DFT results

Formula & System & Functional & Remark & Result \\
\hline
bare (111)-oriented iridium surface & C atom (bonded to 2 H, N and C; C-N 1.46 Å, C-C 1.52 Å) of intact adsorbed Zr(NEtMe)4, coverage 0.63 per nm² & r2SCAN ΔSCF on r2SCAN+rVV10 geometries & its lab check passed, but had no case like this & BE(C 1s) relative to the Fermi edge with single-line experimental calibration 284.69 eV \\
(2×1)-reconstructed Si(100) surface with one Si–OH and one Si–H per dimer, all Si–OH on the same side of the row & C atom (in a molecule with no bond to the surface; bonded to O and 2 C) of intact adsorbed acetone, coverage 0.85 per nm² & r2SCAN ΔSCF on r2SCAN+rVV10 geometries & the surface is metastable, as it has a lower form; at best metastable, as a reacted form is lower; less sure, as electrons probably drifted into a level that the hole pulls down; a charge-transfer final state, so the main line may lie higher & C 1s core-level binding energy (CLBE, from the surface's pre-adsorption vacuum level, aligned to one measured peak) 291.78 eV \\
hydroxylated α-cristobalite SiO₂(101) (single silanols, 4.9 OH/nm²) & C atom (in C4H11HfO2; bonded to 2 H, O and C; one of 2 alike) of the adsorbed product of the step O-Hf(OEt)3* → O-HfH(OEt)2* + MeCH=O (earlier: Hf(OEt)4 monomer binds at O-H and loses OEt as EtOH), coverage 0.61 per nm² & HSE06 ΔSCF on r2SCAN+rVV10 geometries & its lab check passed, but had no case like this; the product may have lower forms & C 1s core-level binding energy (CLBE, from the surface's pre-adsorption vacuum level, aligned to one measured peak) 291.93 eV \\
bare monoclinic HfO2(001) & C atom (bonded to 2 C and F) of intact adsorbed hexafluorobutadiene, coverage 0.95 per nm² & HSE06 ΔSCF on r2SCAN+rVV10 geometries & its lab check passed, but had no case like this; the surface is metastable, as it has a lower form; at best metastable, as a reacted form is lower; a bond of the surface opens & C 1s core-level binding energy (CLBE, from the surface's pre-adsorption vacuum level, aligned to one measured peak) 293.03 eV \\